crystal & symmetry & case & functional & remark & result \\
\hline
GdLuO$_{3}$ & No. 62 & (001) slab, slab thickness = 5.6 Å & DFT-PBEsol & - & E$_{vac}$ − E$_{CBM}$ 2.8 eV \\
Ruddlesden-Popper K$_{3}$Ni$_{2}$F$_{7}$ & - & - & PBEsol+DMFT & not the ground state & largest long-lived d-shell local moment in the paramagnetic state 1.931 μB; max. d-shell μ$_{inst}$ 1.948 μB \\
K$_{2}$CdGeSe$_{4}$ & No. 121 & - & PBEsol+D3(BJ) & - & electron effective mass 0.48 m_e \\
TiMoSe$_{3}$Te & No. 156 & - & r²SCAN+rVV10 & - & DOS within ~0.4 eV of E$_{F}$ 0.353 states/eV per atom \\
Hg2Al7InSb8Te2 & Pm & - & DFT-PBEsol & - & electron effective mass 0.06 m_e \\
Lu$_{4}$B$_{3}$C$_{4}$ & No. 10 & point defect Se$_{C}$ (site 2 of 2), substituted fraction x = 1/16 & DFT-r2SCAN & - & substitution energy 1.1 eV \\
inverse Heusler Fe$_{2}$CoSi & - & point defect Rh$_{Co}$, substituted fraction x = 1/8 & DFT-HSE06 & doubtful: it includes the strain energy of another functional's geometry & substitution energy -1.7 eV \\
Ca$_{2}$AgGa$_{6}$Sn & No. 115 & point defect V$_{Ca}^{0}$, 30-atom host supercell, chemical potentials taken from the elemental phases & optB88-vdW & doubtful: it includes the strain energy of another functional's geometry & E$_{form}$ 2.2 eV \\
Pb5STe3Se & Imm2 & - & BLYP & doubtful: the cell and its end members may not have kept one structure & mixing energy relative to Pb$_{5}$SSe$_{4}$ and Pb$_{5}$STe$_{4}$ in the Immm structure 8.287 meV atom⁻¹ \\
Hf$_{2}$TaSe$_{3}$Te$_{3}$ & No. 156 & - & r²SCAN+D3(BJ) & - & a-axis lattice constant 3.754 Å; c 19.61 Å \\
MnIn$_{2}$GeO$_{6}$ & No. 146 & - & HISS & - & calculated energy gap between occupied and unoccupied states 2.887 eV; maximum spin magnetic moment on a single atom 4.372 μB \\
Sc$_{2}$Pt$_{5}$Zn & No. 55 & - & DFT-r2SCAN & - & enthalpy of formation -1.1 eV per atom \\
Ta$_{2}$VRu$_{5}$ & No. 55 & (100) slab, slab thickness = 13.3 Å & DFT-r2SCAN & - & surface energy per unit area 3.1 J/m2 \\
ZrPd$_{3}$Ge$_{2}$ & No. 26 & - & optB88-vdW & - & DOS within ~0.4 eV of E$_{F}$ 0.570 states/eV per atom \\
Nb$_{4}$AgSnC$_{2}$ & No. 187 & point defect V$_{Ag}^{0}$, cell size N$_{atoms}$ = 32 & HSE12s & - & DOS within ~0.4 eV of E$_{F}$ 0.456 states/eV per atom \\
V$_{3}$W$_{6}$Cr$_{2}$ & - & slab cut parallel to the (110) plane, ≈8-Å-thick layer with the outermost Cr substituted by Fe, indices in the ordered crystal's lattice basis & DFT-r2SCAN & - & DOS within ~0.2 eV of E$_{F}$ 0.733 states/eV per atom; spin polarization P close to the Fermi level 5.91 %; maximum spin magnetic moment on a single atom 2.960 μB \\
Ba2CuO2F2 & I4/mmm & - & r²SCAN+SOC & - & DOS within ~0.4 eV of E$_{F}$ 0.114 states/eV per atom \\
LiNbO3-type LiUO$_{3}$ & - & - & DFT-r2SCAN & - & net spin moment 0.2 μ_B/atom \\
Mo$_{5}$Si$_{3}$ (pentamolybdenum trisilicide) & No. 15 & point defect Cu$_{Si}$ (next to 8 Mo and 2 Si), substituted fraction x = 1/12 & DFT-r2SCAN & - & DOS within ~0.4 eV of E$_{F}$ 0.584 states/eV per atom \\
Sc$_{4}$As$_{3}$Te & No. 65 & point defect Mo$_{Sc}$ (next to 5 As and 1 Te), substituted fraction x = 1/16 & SCAN+rVV10 & doubtful: it includes the strain energy of another functional's geometry & substitution energy 4.2 eV \\
BaPdGa & No. 194 & - & PET-OMat-S (machine-learned potential) & - & elastic stiffness coefficient c$_{44}$ 10.75 GPa; Hill-averaged Poisson ratio 0.396 \\
Sc5NO5 & C2/m & neutral Sc vacancy (site 3 of 3), 33-atom cell, from the pure elements & DFT-PBEsol & - & E$_{form}$ 2.9 eV \\
Lu$_{2}$TlF$_{7}$ & No. 65 & - & HISS & - & calculated lowest direct bandgap 7.354 eV \\
Y$_{2}$PdGa & No. 123 & (110) slab, slab thickness = 12.4 Å & DFT-HSE06 & - & calculated band gap E$_{g}$ 0.0 eV \\
HfZrTi$_{4}$N$_{6}$ & No. 8 & - & AM05 & doubtful: it includes the strain energy of another functional's geometry & mixing energy relative to HfTi$_{2}$N$_{3}$ and ZrTi$_{2}$N$_{3}$ in the C2/m structure 0.500 meV atom⁻¹ \\
Cs$_{2}$SnCl$_{3}$Br & No. 107 & (100) slab, slab thickness = 8.2 Å & HISS+SOC & - & calculated lowest direct bandgap 3.057 eV \\
Mg$_{6}$La$_{2}$Si$_{3}$ & No. 157 & point defect V$_{La}^{0}$, 66-atom host supercell, chemical potentials taken from the elemental phases & DFT-PBEsol & - & E$_{form}$ 3.8 eV \\
HfZrMo & No. 107 & (100) slab, slab thickness = 5.0 Å & MACE-MPA-0 (machine-learned potential) & - & surface energy per unit area 1.9 J/m2 \\
InAl$_{3}$PAs$_{3}$ & No. 160 & (11$\bar{2}$0) slab, slab thickness = 6.1 Å & DFT-HSE06 & - & avg. NN distance r$_{NN}$ 2.423 Å; slab thickness between the outermost nuclei 4.608 Å; minimum interatomic distance 2.318 Å \\
TaNb3N4 & Amm2 & neutral N vacancy (next to 4 Nb and 2 Ta), 24-atom cell & DFT-HSE06 & - & calculated energy gap between occupied and unoccupied states 0.000 eV \\
CsRb$_{2}$I$_{3}$Br$_{6}$ & No. 12 & - & r²SCAN+D3(BJ) & doubtful: it includes the strain energy of another functional's geometry & enthalpy of formation -1.3 eV per atom \\
CaCuPtGe$_{2}$ & No. 119 & point defect Na$_{Ca}$, substituted fraction x = 1/5 & DFT-PBEsol & - & DOS within ~0.4 eV of E$_{F}$ 0.433 states/eV per atom \\